Simulation summary

## IrLaGeN, slab cut parallel to the (100) plane, with a thickness of about 10 Å, orientation given in the ordered crystal's own axes
HSE06 results
WF: 3.3 eV

## La4As2TeS (space group Imma), (110) slab, thickness t = 6.1 Å
r2SCAN results
WF: 2.8 eV

## ULaAs2 (space group P4/mmm), (110) slab, thickness t = 5.9 Å
PBEsol+D3(BJ) results
WF: 3.4 eV

## WTa2TiN4 (space group P3m1), (11-20) slab, thickness t = 4.3 Å
HSE06 results
WF: 4.1 eV

## MoFePtNi (space group I-4m2), (100) surface, 5.4 Å film
r2SCAN results
WF: 4.7 eV

## Al3CuIr2Ru2 (space group R-3m), (10-10) slab, thickness t = 4.9 Å
r2SCAN results
WF: 4.8 eV

## MgPt2Zn2Ga2 (space group R-3m), (11-20) surface, 6.5 Å film
r2SCAN results
WF: 4.4 eV

## YPo (space group Fm-3m), (10-10) surface, 3.8 Å film
HSE06 results
WF: 3.8 eV